At the rMS-RPBEl level, Fe2 Ni2 Pd1 Pt2 (C2/m) shows a net magnetic moment μ of 1.23 μB/atom.
At the DFT (PBEsol) level, the (110) surface of Co3Cu4 (Imm2) (10.1 Å film) shows a net magnetic moment μ of 0.68 μB/atom.